Simulation summary

Formula; Space group; Functional; Result
calcium platinum oxide (Ca2PtO4); No. 55; DFT-r2SCAN; volume 12.5 Å³/atom
Ir-Sn-Pb compound Ir4Sn3Pb5; No. 215; DFT (LDA); calculated band gap 0.00 eV
Hf-Pd-Cu compound Hf4PdCu; No. 123; DFT-PBEsol; "elastic constant C33 160.1 GPa; elastic constant C44 80.27 GPa; Drude plasma energy (mean over directions) 3.632 eV; Drude plasma energy (in the basal plane) 4.017 eV; Drude plasma energy (along c) 2.704 eV; resistivity times mean free path, ρλ (mean over directions) 18.27 10⁻¹⁶ Ω m²"
Si10GeC; No. 8; DFT-HSE06; volume 18.4 Å³/atom